Simulation summary

With optB88-vdW//rev-vdW-DF2, we obtain for BH-covered Ru(10-11) (cell cross-section 0.93 nm^2) a mean formation energy per adsorbate (17.3 per nm², against BH3(g) and H2(g)) of -1.74 eV, a mean formation energy per adsorbate (22.7 per nm², against BH3(g) and H2(g)) of -1.47 eV and a mean formation energy per adsorbate (23.8 per nm², against BH3(g) and H2(g)) of -1.41 eV. Calculations on an adsorbed N(CH3)2 layer on N-terminated ε-phase TaN(10-11) (cell cross-section 1.12 nm^2) with r2SCAN+rVV10//rev-vdW-DF2 (remark: not checked against measurements) yield a mean formation energy per adsorbate (0.9 per nm², against CH4(g), NH3(g) and H2(g)) of 0.14 eV, a mean formation energy per adsorbate (1.8 per nm², against CH4(g), NH3(g) and H2(g)) of 0.13 eV, a mean formation energy per adsorbate (2.7 per nm², against CH4(g), NH3(g) and H2(g)) of 0.15 eV, a mean formation energy per adsorbate (3.6 per nm², against CH4(g), NH3(g) and H2(g)) of 0.15 eV, a mean formation energy per adsorbate (4.5 per nm², against CH4(g), NH3(g) and H2(g)) of 0.36 eV and a mean formation energy per adsorbate (5.4 per nm², against CH4(g), NH3(g) and H2(g)) of 0.70 eV. Calculations on P adatom overlayer on Al/Co-terminated CoAl(110) (cell cross-section 0.91 nm^2) with RPBE//rev-vdW-DF2 (remark: not checked against measurements; lies above a mixture of thinner and denser layers in rev-vdW-DF2) yield a mean formation energy per adsorbate (14.3 per nm², against PH3(g) and H2(g)) of -0.49 eV. With optB88-vdW//rev-vdW-DF2, we obtain for an adlayer of SiF on Rh(211) (1.07 nm² cell) (remark: the surface itself rearranges; at best metastable in rev-vdW-DF2; a forced packing, past saturation) a mean formation energy per adsorbate (13.1 per nm², against HF(g), SiH4(g) and H2(g)) of -2.55 eV. With r2SCAN+rVV10//rev-vdW-DF2, we obtain for OH-covered Co(0001) (cell cross-section 0.85 nm^2) (remark: not checked against measurements) a mean formation energy per adsorbate (1.2 per nm², against H2O(g) and H2(g)) of -0.87 eV, a mean formation energy per adsorbate (4.7 per nm², against H2O(g) and H2(g)) of -0.71 eV, a mean formation energy per adsorbate (7.1 per nm², against H2O(g) and H2(g)) of -0.64 eV and a mean formation energy per adsorbate (9.4 per nm², against H2O(g) and H2(g)) of -0.60 eV. Calculations on atomic Mo adlayer on Si-terminated tetragonal MoSi2(112) (cell cross-section 1.24 nm^2) with RPBE//rev-vdW-DF2 (remark: not checked against measurements; the surface itself rearranges; at best metastable in rev-vdW-DF2; lies above a mixture of thinner and denser layers in rev-vdW-DF2) yield a mean formation energy per adsorbate (9.7 per nm², against Mo(s)) of 0.53 eV. Calculations on atomic Si adlayer on Ni/Si-terminated NiSi(111) (cell cross-section 1.16 nm^2) with RPBE//rev-vdW-DF2 (remark: not checked against measurements; at best metastable in rev-vdW-DF2) yield a mean formation energy per adsorbate (13.8 per nm², against SiH4(g) and H2(g)) of 0.07 eV and a mean formation energy per adsorbate (15.5 per nm², against SiH4(g) and H2(g)) of 0.17 eV. Calculations on an atomic Ti adlayer on Si-terminated TiSi(210) (b < c < a) (cell cross-section 0.97 nm^2) with rev-vdW-DF2 (remark: not checked against measurements; lies above a mixture of thinner and denser layers in rev-vdW-DF2) yield a mean formation energy per adsorbate (4.1 per nm², against Ti(s)) of 0.70 eV. With RPBE//rev-vdW-DF2, we obtain for an adsorbed layer of CH on Si-terminated C54-TiSi2(111) (cell cross-section 1.36 nm^2) (remark: not checked against measurements) a mean formation energy per adsorbate (0.7 per nm², against CH4(g) and H2(g)) of 1.54 eV, a mean formation energy per adsorbate (2.2 per nm², against CH4(g) and H2(g)) of 1.48 eV and a mean formation energy per adsorbate (4.4 per nm², against CH4(g) and H2(g)) of 1.45 eV. Calculations on IrSi(011) (Si termination, axes b < a < c) with a NH2 adlayer (cell cross-section 1.57 nm^2) with RPBE//rev-vdW-DF2 (remark: not checked against measurements; the surface itself rearranges; may be far too high, as forms that rebuild the surface were set aside) yield a mean formation energy per adsorbate (14.6 per nm², against NH3(g) and H2(g)) of 0.55 eV. Calculations on an adlayer of OH on Si-terminated CoSi2(111) (1.12 nm² cell) with r2SCAN+rVV10//rev-vdW-DF2 (remark: not checked against measurements; the surface itself rearranges; lies above a mixture of thinner and denser layers in rev-vdW-DF2; may be far too high, as forms that rebuild the surface were set aside) yield a mean formation energy per adsorbate (16.1 per nm², against H2O(g) and H2(g)) of -0.92 eV. Calculations on an adlayer of Al(CH3) on Ir(111) (1.03 nm² cell) with rev-vdW-DF2 (remark: not checked against measurements) yield a mean formation energy per adsorbate (9.7 per nm², against Al(s), CH4(g) and H2(g)) of -1.27 eV. Calculations on SiH adlayer on Si-terminated TaSi2(10-12) (cell cross-section 1.53 nm^2) with r2SCAN+rVV10//rev-vdW-DF2 (remark: not checked against measurements; the surface itself rearranges; at best metastable in rev-vdW-DF2) yield a mean formation energy per adsorbate (13.8 per nm², against SiH4(g) and H2(g)) of -0.15 eV and a mean formation energy per adsorbate (14.4 per nm², against SiH4(g) and H2(g)) of -0.09 eV. With RPBE//rev-vdW-DF2, we obtain for an adlayer of atomic I on Al-terminated γ-TiAl(110) (cell cross-section 1.37 nm^2) (remark: not checked against measurements; the surface itself rearranges) a mean formation energy per adsorbate (4.4 per nm², against I2(g)) of -1.11 eV, a mean formation energy per adsorbate (5.1 per nm², against I2(g)) of -1.06 eV, a mean formation energy per adsorbate (6.6 per nm², against I2(g)) of -1.04 eV and a mean formation energy per adsorbate (7.3 per nm², against I2(g)) of -0.95 eV. Calculations on an adlayer of Cp on Sc/Si-terminated ScSi(010) (axes c < a < b) (cell cross-section 1.6 nm^2) with RPBE//rev-vdW-DF2 (remark: not checked against measurements; at best metastable in rev-vdW-DF2; a forced packing, past saturation; lies above a mixture of thinner and denser layers in rev-vdW-DF2) yield a mean formation energy per adsorbate (6.3 per nm², against CH4(g) and H2(g)) of 7.77 eV. With RPBE//rev-vdW-DF2, we obtain for NH adlayer on Al-terminated RuAl(100) (cell cross-section 1.07 nm^2) (remark: not checked against measurements) a mean formation energy per adsorbate (0.9 per nm², against NH3(g) and H2(g)) of 0.18 eV, a mean formation energy per adsorbate (3.7 per nm², against NH3(g) and H2(g)) of 0.04 eV, a mean formation energy per adsorbate (5.6 per nm², against NH3(g) and H2(g)) of 0.02 eV, a mean formation energy per adsorbate (7.4 per nm², against NH3(g) and H2(g)) of 0.08 eV, a mean formation energy per adsorbate (9.3 per nm², against NH3(g) and H2(g)) of 0.11 eV and a mean formation energy per adsorbate (11.2 per nm², against NH3(g) and H2(g)) of 0.11 eV. With r2SCAN+rVV10//rev-vdW-DF2, we obtain for SiCl-covered Mo(111) (cell cross-section 1.2 nm^2) a mean formation energy per adsorbate (0.8 per nm², against SiH4(g), HCl(g) and H2(g)) of -2.91 eV, a mean formation energy per adsorbate (5.8 per nm², against SiH4(g), HCl(g) and H2(g)) of -3.28 eV, a mean formation energy per adsorbate (6.7 per nm², against SiH4(g), HCl(g) and H2(g)) of -3.09 eV, a mean formation energy per adsorbate (7.5 per nm², against SiH4(g), HCl(g) and H2(g)) of -2.96 eV, a mean formation energy per adsorbate (10.0 per nm², against SiH4(g), HCl(g) and H2(g)) of -2.53 eV and a mean formation energy per adsorbate (10.8 per nm², against SiH4(g), HCl(g) and H2(g)) of -2.41 eV. Calculations on Al3Ta(110) slab with Al termination and an adsorbed layer of Al atoms (cell cross-section 1.4 nm^2) with RPBE//rev-vdW-DF2 (remark: not checked against measurements; lies above a mixture of thinner and denser layers in rev-vdW-DF2) yield a mean formation energy per adsorbate (2.2 per nm², against Al(s)) of 0.22 eV, a mean formation energy per adsorbate (4.3 per nm², against Al(s)) of 0.15 eV, a mean formation energy per adsorbate (6.5 per nm², against Al(s)) of 0.12 eV, a mean formation energy per adsorbate (8.6 per nm², against Al(s)) of 0.06 eV, a mean formation energy per adsorbate (10.8 per nm², against Al(s)) of 0.08 eV and a mean formation energy per adsorbate (12.9 per nm², against Al(s)) of 0.08 eV. Calculations on O adatom overlayer on Al/Ni-terminated NiAl(110) (cell cross-section 0.94 nm^2) with rev-vdW-DF2 (remark: not checked against measurements; lies above a mixture of thinner and denser layers in rev-vdW-DF2) yield a mean formation energy per adsorbate (6.4 per nm², against O2(g)) of -3.51 eV. Calculations on SiF adlayer on Si-terminated NbSi2(10-12) (cell cross-section 1.53 nm^2) with rev-vdW-DF2 (remark: not checked against measurements; the surface itself rearranges) yield a mean formation energy per adsorbate (5.9 per nm², against HF(g), SiH4(g) and H2(g)) of -1.69 eV. Calculations on an adlayer of MoCp on Mo/N-terminated β-Mo2N(001) (1.08 nm² cell) with RPBE//rev-vdW-DF2 (remark: not checked against measurements; lies above a mixture of thinner and denser layers in rev-vdW-DF2) yield a mean formation energy per adsorbate (1.9 per nm², against Mo(s), CH4(g) and H2(g)) of 6.39 eV. With optB88-vdW//rev-vdW-DF2, we obtain for an adlayer of CHC on Al-terminated Al3Ti(110) (1.4 nm² cell) (remark: not checked against measurements; the surface itself rearranges) a mean formation energy per adsorbate (4.3 per nm², against CH4(g) and H2(g)) of 2.77 eV, a mean formation energy per adsorbate (5.0 per nm², against CH4(g) and H2(g)) of 2.78 eV, a mean formation energy per adsorbate (5.7 per nm², against CH4(g) and H2(g)) of 2.85 eV and a mean formation energy per adsorbate (7.1 per nm², against CH4(g) and H2(g)) of 2.96 eV. Calculations on SiH-covered Cu(111) (cell cross-section 0.9 nm^2) with optB88-vdW//rev-vdW-DF2 yield a mean formation energy per adsorbate (1.1 per nm², against SiH4(g) and H2(g)) of 0.03 eV, a mean formation energy per adsorbate (4.4 per nm², against SiH4(g) and H2(g)) of -0.37 eV, a mean formation energy per adsorbate (6.7 per nm², against SiH4(g) and H2(g)) of -0.39 eV, a mean formation energy per adsorbate (8.9 per nm², against SiH4(g) and H2(g)) of -0.33 eV, a mean formation energy per adsorbate (11.1 per nm², against SiH4(g) and H2(g)) of -0.25 eV and a mean formation energy per adsorbate (13.3 per nm², against SiH4(g) and H2(g)) of -0.08 eV. With r2SCAN+rVV10//rev-vdW-DF2, we obtain for atomic Rh adsorbed on Si-terminated RhSi(011) (MnP structure type, axes b < a < c) (cell cross-section 1.58 nm^2) (remark: not checked against measurements) a mean formation energy per adsorbate (0.6 per nm², against Rh(s)) of 0.77 eV. With RPBE//rev-vdW-DF2, we obtain for an adlayer of (CH3)3CN on Si-terminated Mo5Si3(110) (1.68 nm² cell) (remark: not checked against measurements) a mean formation energy per adsorbate (0.6 per nm², against CH4(g), NH3(g) and H2(g)) of 3.39 eV, a mean formation energy per adsorbate (1.2 per nm², against CH4(g), NH3(g) and H2(g)) of 3.41 eV, a mean formation energy per adsorbate (1.8 per nm², against CH4(g), NH3(g) and H2(g)) of 3.42 eV, a mean formation energy per adsorbate (2.4 per nm², against CH4(g), NH3(g) and H2(g)) of 3.47 eV, a mean formation energy per adsorbate (3.0 per nm², against CH4(g), NH3(g) and H2(g)) of 3.82 eV and a mean formation energy per adsorbate (3.6 per nm², against CH4(g), NH3(g) and H2(g)) of 4.12 eV. With RPBE//rev-vdW-DF2, we obtain for a layer of surface-bound SiCl on (021)-oriented ZrSi2 with silicon termination (unit cell with c < a < b) (cell cross-section 0.92 nm^2) (remark: not checked against measurements) a mean formation energy per adsorbate (8.7 per nm², against SiH4(g), HCl(g) and H2(g)) of -0.47 eV and a mean formation energy per adsorbate (9.8 per nm², against SiH4(g), HCl(g) and H2(g)) of -0.37 eV. Calculations on CH2CHCH2 on CoSi(100) with mixed Co/Si termination (cell cross-section 1.17 nm^2) with r2SCAN+rVV10//rev-vdW-DF2 (remark: not checked against measurements; the slab's lower magnetic state isn't used) yield a mean formation energy per adsorbate (6.8 per nm², against CH4(g) and H2(g)) of 3.36 eV. Calculations on an adlayer of NH on Si/Ti-terminated Ti5Si3(0001) (1.44 nm² cell) with rev-vdW-DF2 (remark: not checked against measurements) yield a mean formation energy per adsorbate (2.1 per nm², against NH3(g) and H2(g)) of -1.91 eV, a mean formation energy per adsorbate (4.2 per nm², against NH3(g) and H2(g)) of -1.32 eV, a mean formation energy per adsorbate (6.3 per nm², against NH3(g) and H2(g)) of -1.05 eV, a mean formation energy per adsorbate (8.3 per nm², against NH3(g) and H2(g)) of -0.93 eV and a mean formation energy per adsorbate (10.4 per nm², against NH3(g) and H2(g)) of -0.77 eV.